First-principles data

Within r2SCAN+rVV10, NiTlSe in C2/m is found to have a volume of 21.5 Å³ per atom.
Within PBEsol, BiCdKNaSbZn in P3m1, trigonal is found to have a volume of 29.1 Å³ per atom.